DFT results

C₂₀H₂₀S₂ (P-1); HSE06+D3(BJ) (remark: doubtful); hole conductivity effective mass (directional harmonic mean) 6.106 m0